DFT results

When a shorted capacitor of tetragonal (P4mm) KNbO3 (001) between Pt(001) electrodes (16 cation planes thick, ending in NbO2 below and KO above, fcc Pt strained to fit the film, abrupt single-domain model, polarized toward the top interface, reached by spontaneous reversal from the opposite polarity, planes counted from the interface that the polarization points away from) is calculated with r2SCAN+rVV10 (remark: not checked against measurements), the out-of-plane polar cation–anion displacement in cation layer 7 is 0.16 Å, the out-of-plane polar cation–anion displacement in cation layer 8 is 0.11 Å, the out-of-plane polar cation–anion displacement in cation layer 9 is 0.16 Å, the out-of-plane polar cation–anion displacement in cation layer 10 is 0.11 Å, the out-of-plane polar cation–anion displacement in cation layer 11 is 0.16 Å and the out-of-plane polar cation–anion displacement in cation layer 12 is 0.11 Å.

When a wurtzite Al0.67Sc0.33N(0001) thin-film capacitor with its top and bottom Pt(111) electrodes shorted together (8 cation planes thick, ordered alloy with zigzag chains of the rarer cation, fcc Pt strained to fit the film, abrupt single-domain model, polarized from bottom to top, with one N vacancy in the layer of cation plane 5 from the bottom, one per 55 Å², neutral cell, planes counted from the interface that the polarization points away from) is calculated with r2SCAN+rVV10 (remark: not checked against measurements), the out-of-plane polar cation–anion displacement in cation layer 7 is 0.56 Å and the out-of-plane polar cation–anion displacement in cation layer 8 is 0.61 Å.